DFT results

When the reaction O-[C3H9Si]* + HfCpCl3 → O-Hf(C5H5)Cl2* + [C3H9Si]Cl (HfCpCl3 = trichloro(cyclopentadienyl)hafnium) at a full inhibitor layer of (dimethylamino)trimethylsilane (bound by SiMe3(NMe2) + H* → SiC3H9* + C2H7N; 2.8 per nm²), less one molecule per cell, on amorphous SiO₂ with 4.1×10¹⁴ OH/cm² (1.45 nm² cell) is calculated with optB88-vdW//r²SCAN+rVV10 (remark: not checked against measurements; one patch of a glass that a learned potential made; the slab has a lower form), the transition-state energy relative to the separated reactants is 1.03 eV, the E_a from the adsorbed state is 2.00 eV, the reaction energy from the separated reactants to the adsorbed products is -0.03 eV and the reaction energy to the fully separated products, referenced to the separated reactants is -0.08 eV.